Simulation summary

| Formula | Space group | System | Method | Remark | Result |
|---|---|---|---|---|---|
| CsNa2S4Ta | I-42m | - | WC | doubtful: it includes the strain energy of another functional's geometry | heat of formation -1.2 eV/atom |
| Br4CaTl2 | C2/m | (001) face, 15.8 Å thick layer | HSE06 hybrid DFT | - | E_vac − E_VBM 6.7 eV |
| CoO4V | C2/m | (001) face, 17.8 Å thick layer | r2SCAN meta-GGA | - | average nearest-neighbor distance ⟨d_NN⟩ 1.759 Å; film thickness t from the outermost nuclear positions 16.17 Å; min. internuclear distance 1.636 Å |
| Ge3Si3N8 | Cc | neutral N vacancy (site 6 of 8), 28-atom cell | r2SCAN meta-GGA | - | mean radial displacement of the defect's first coordination shell (positive outward) -0.070 Å; largest displacement magnitude among host-lattice atoms 0.214 Å |
| CaO4W | C2/c | Ti atom occupying a W lattice site, 1 out of 4 | r2SCAN meta-GGA | - | lattice parameter along the a axis 7.322 Å; cell parameter along the b axis 11.26 Å; unit-cell parameter c 5.154 Å; mean dopant-site bond length (CN = 4) 1.845 Å; volume change per atom -1.040 % |
| BSSe | P-1 | - | HSE06+D3(BJ) | - | theoretical largest energy gap near the Fermi level 2.610 eV; theoretical energy of the lowest unoccupied state relative to the highest occupied state 2.610 eV |
| O4VY | I41/amd | Lu atom occupying an Y lattice site, 1 out of 6 | PET-OMAD-S (machine-learned potential) | - | substitution energy 2.7 eV |
| BaBi2CaZn | Cmc21 | - | DFT (PBEsol) | - | incompressibility 35 GPa |
| C2S5SeTl4 | C2 | - | mBEEF | doubtful: it includes the strain energy of another functional's geometry | energy of mixing ΔE_mix (reference states: Tl2CS3 and Tl2CSe3, both in space group C2/c) -2.906 meV/atom |
| CaGe2PtZn | I-4m2 | - | r2SCAN meta-GGA | - | lattice parameter along the a axis 4.183 Å; unit-cell parameter c 10.61 Å |
| AgAuCl4 | C2/c | ultrathin sheet, thickness 1 layer | optB88-vdW | - | m_e* 2.07 m0 |
| SnZnSe2 | Pmmn | neutral Sn-on-Zn antisite, 32-atom cell | HISS | - | theoretical largest energy gap near the Fermi level 0.829 eV; theoretical energy of the lowest unoccupied state relative to the highest occupied state 0.829 eV |
| LaTaGe | P4/nmm | Si substituting for Ge, 1 in 8 | PET-MAD-S 1.6 (machine-learned potential) | - | substitution energy 0.1 eV |
| body-centered tetragonal In | - | substitutional vanadium, 1 out of 32 | DFT (PBEsol) | doubtful | substitution energy 1.5 eV |
| Bi2Sb4Se3Te6 | P3m1 | Ti atom occupying a Bi lattice site (next to 6 Te), 1 out of 6 | rVV10 | doubtful: the moment doesn't fit the electron count, so bands are partly filled on this k-mesh | net spin magnetic moment per cell 0.778 Bohr magnetons; max. atomic spin moment m_s 0.731 Bohr magnetons |
| H4O4P2Zn | Pmma | Cl atom occupying an O lattice site (2-fold site), 1 out of 16 | r²SCAN+D3(BJ) | - | lattice parameter along the a axis 6.400 Å; cell parameter along the b axis 5.331 Å; unit-cell parameter c 7.534 Å; average distance from the impurity site to its closest neighbour 2.132 Å; volume change per atom 3.932 % |
| Al2C3N3Ti8 | P3m1 | Nb atom occupying a Ti lattice site (site 4 of 8), Nb doping level: 4.17% | DFT (PBEsol) | - | mean density of states in a window of roughly ±0.4 eV centred on E_F 0.400 states/eV per atom |
| AlCo4Ti3 | P4/mmm | Hg atom occupying an Al lattice site, 1 out of 4 | r2SCAN meta-GGA | - | lattice parameter along the a axis 4.193 Å; unit-cell parameter c 5.930 Å; mean dopant-site bond length (CN = 8) 2.673 Å; volume change per atom 1.379 % |
| Hf2RhRu | P4/mmm | - | vdW-DF3-opt2 | - | elastic constant C13 171.4 GPa; elastic constant C33 250.6 GPa; elastic constant C44 68.86 GPa; Hill-averaged Poisson ratio 0.362; longitudinal wave velocity of the polycrystalline aggregate 4.504 km s⁻¹; aggregate shear-wave velocity V_S 2.097 km s⁻¹ |
| Ag8HfSc10Zr | I4/mmm | - | r2SCAN meta-GGA | - | mass per unit volume 6.365 g/cm^3; average nearest-neighbor distance ⟨d_NN⟩ 2.976 Å; lattice parameter along the a axis 4.733 Å; unit-cell parameter c 36.85 Å; average distance d_avg from Hf to the 12 nearest atoms 3.244 Å; average distance d_avg from Zr to the 12 nearest atoms 3.244 Å |
| Mo3Ta2 | R-3m | (0001) face, 9.3 Å thick layer | r2SCAN meta-GGA | - | specific surface energy 3.7 J/m2 |
| NbTe5 | Cmcm | neutral Te vacancy (6-fold site), 36-atom cell, Nb-rich growth conditions | rVV10 | - | E_f 0.2 eV |
| AuBaSc | P4/nmm | - | r²SCAN+SOC | - | mean density of states in a window of roughly ±0.2 eV centred on E_F 1.380 states/eV per atom |
| PtTa | P4/nmm | (110) face, 11.8 Å thick layer | HSE12s | - | workfunction 4.8 eV |
| C3Hf4S | P63/mmc | neutral C on the S site, pure-element reservoirs, 48-atom supercell | r2SCAN meta-GGA | - | E_f 2.4 eV |
| ordered W0.5Mo0.5 | - | (111) slab, thickness ~7 Å, Ru replacing the outermost W atoms | HSE06 hybrid DFT | - | theoretical bandgap 0.0 eV |
| ordered Mg0.5Cd0.5I2 | P2/m | - | r²SCAN+D3(BJ) | - | theoretical bandgap 2.4 eV |
| CP3S4Y8 | R-3m | Lu atom occupying an Y lattice site (next to 1 C, 2 P and 3 S), 1 out of 16 | DFT (PBEsol) | - | mean density of states in a window of roughly ±0.4 eV centred on E_F 0.263 states/eV per atom |
| CoGe4La2Pt3 | C222 | Rh atom occupying a Pt lattice site (4-fold site), 1 out of 9 | r2SCAN meta-GGA | - | mean density of states in a window of roughly ±0.4 eV centred on E_F 0.487 states/eV per atom; spin polarization near the Fermi level -0.86 %; net spin magnetic moment per cell 3.88 Bohr magnetons; max. atomic spin moment m_s 1.445 Bohr magnetons |
| Au6Ca2Sb | P-3m1 | (10-10) face, 11.0 Å thick layer | HSE06 hybrid DFT | - | theoretical bandgap 0.0 eV |
| Fe5Pt4Ni | Pmmm | - | EAM (force field) | - | volume per atom 12 Å^3/atom |
| HfPd2Pt | P4/mmm | - | DFT-LDA | - | mean density of states in a window of roughly ±0.4 eV centred on E_F 0.382 states/eV per atom |